Calculated properties

An O atom (neighbours Ga at 1.86 Å (which has 4 O), In at 2.10 Å (4 O), In at 2.12 Å (5 O); 2.66 Å from the defect) at an O vacancy holding one H (charge 0; as H on metal; the missing O was bonded to 1 In, 1 Ga and 1 Zn; nearest metals Ga at 1.7 Å, Zn at 2.2 Å, In at 2.3 Å, Ga at 2.8 Å and Ga at 3.3 Å) in low-density a-InGaZnO₄ (ρ = 5.53 g/cm³) was studied in HSE06 on r2SCAN geometries (remark: not checked against measurements; a learned potential made the glass; it may ionize in a larger cell; this form is never the stable one in HSE06), where its isotropic ¹⁷O hyperfine coupling equals -88.0 MHz, its principal ¹⁷O hyperfine value (smallest in size) equals -75.0 MHz, its principal ¹⁷O hyperfine value (middle in size) equals -76.0 MHz and its principal ¹⁷O hyperfine value (largest in size) equals -114 MHz.